DFT results

At the r2SCAN+rVV10 level, a shorted capacitor of polar (Pca21) Hf0.5Zr0.5O2 (111) between Rh(111) electrodes (6 cation planes thick, ordered alloy, fcc Rh strained to fit the film, abrupt single-domain model, polarization counted from cubic fluorite, polarized from bottom to top, with one O vacancy just above cation plane 1 from the bottom (by its place in the cubic fluorite), on a site that is fourfold in the bulk, one per 45 Å², neutral cell) (remark: not checked against measurements; includes a local reversal of the film's polarization) shows a vacancy formation energy (relative to O2 at 0 K, uncorrected) of 4.31 eV.
According to RPBE on r2SCAN+rVV10 geometries, a short-circuited Pt(111)/Hf0.5Zr0.5O2(111)/Pt(111) capacitor with the film in the ferroelectric Pca2_1 phase (6 cation planes thick, ordered alloy, fcc Pt strained to fit the film, abrupt single-domain model, polarization counted from cubic fluorite, polarized from bottom to top, with one O vacancy just above cation plane 1 from the bottom (by its place in the cubic fluorite), on a site that is threefold in the bulk, one per 45 Å², neutral cell) (remark: not checked against measurements; an electrode reconstructed; the vacancy moved to another sort of site, and these values are for that one; includes a slide or shear of the stack) has a vacancy formation energy (relative to O2 at 0 K, uncorrected) of 2.00 eV.
According to LDA on r2SCAN+rVV10 geometries, the Ru/o-ZrO2/Ru stack in short circuit ((111)-oriented Pca2_1 film, (0001)-oriented metal) (6 cation planes thick, hcp Ru strained to fit the film, abrupt single-domain model, polarization counted from cubic fluorite, polarized from bottom to top, with one O vacancy just above cation plane 4 from the bottom (by its place in the cubic fluorite), on a site that is threefold in the bulk, one per 46 Å², neutral cell) (remark: not checked against measurements; an energy is sensitive to spin) has a vacancy formation energy (relative to O2 at 0 K, uncorrected) of 6.35 eV.
According to r2SCAN+rVV10, the Ru/o-Hf0.5Zr0.5O2/Ru stack in short circuit ((111)-oriented Pca2_1 film, (0001)-oriented metal) (6 cation planes thick, ordered alloy, hcp Ru strained to fit the film, abrupt single-domain model, polarization counted from cubic fluorite, polarized from bottom to top, with one O vacancy just under cation plane 2 from the bottom (by its place in the cubic fluorite), on a site that is threefold in the bulk, one per 45 Å², neutral cell) (remark: not checked against measurements; includes a local reversal of the film's polarization; the defect may be spread over several sites; includes a slide or shear of the stack) has a vacancy formation energy (relative to O2 at 0 K, uncorrected) of 5.25 eV.
According to PBEsol with a finer k-mesh on r2SCAN+rVV10 geometries, the Al(111)/w-Al0.67Sc0.33N(0001)/Al(111) capacitor in short circuit (8 cation planes thick, ordered alloy with zigzag chains of the rarer cation, fcc Al strained to fit the film, abrupt single-domain model, polarized from bottom to top, with one N vacancy in the layer of cation plane 4 from the bottom, one per 55 Å², neutral cell) (remark: not checked against measurements; an electrode reconstructed) has a vacancy formation energy (relative to N2 at 0 K, uncorrected) of 4.49 eV.